r2SCAN predicts that La3POS2 (C2/m) has a formation energy of -2.51 eV per atom.
r2SCAN gives CuGeO3 (R3c) a formation energy of -1.28 eV per atom.
HSE06 gives the La-Mg-Al compound LaMgAl4 (F-43m) a formation energy of -0.24 eV per atom.
r2SCAN predicts that Sc2AuS (Cmcm) has a formation energy of -1.48 eV per atom.